Computed values

- isolated slab with 6 metal-atom layers built from bulk P42/nmc Hf₀.₅Zr₀.₅O₂ in the (101) orientation, Miller indices w.r.t. a = 3.6, b = 3.6, c = 5.2 Å, alternating Hf/Zr planes, clean, 1 V_O and 2 Sc_Hf per 45 Å², subsurface dopants (cation layer 2): PBEsol on r2SCAN+rVV10 geometries (remark: not checked against measurements; the doped film is only metastable) solution energy (taking up bixbyite Sc2O3 and giving off monoclinic HfO2) -0.134 eV per Sc, change on doping in the vacuum-level step (face near the dopants minus far face) -0.88 eV